Computed values

* PdSnS (space group No. 198): a thermal average over PBEsol's bands (fitted to HSE06's, with spin-orbit coupling) HSE06 conductivity effective mass of electrons 1.050 mₑ, m*_h,cond (HSE06 bands) 0.417 mₑ
* BaAs₂O₆ (space group No. 162): a thermal average over PBEsol's bands (fitted to HSE06's) HSE06 conductivity effective mass of electrons 0.477 mₑ
* CdAlAsSe (space group R3m), carriers: electrons: a thermal average over PBEsol's bands (fitted to HSE06's) HSE06 conductivity effective mass of electrons 0.136 mₑ
* KZnP (space group No. 194): a thermal average over PBEsol's bands (fitted to HSE06's) HSE06 conductivity effective mass of electrons 0.220 mₑ